Simulation summary

Q: What does HSE06+D3 give for CuF2 (Fmm2)?
A: The calculated E$_{gap}$ is 5.1 eV.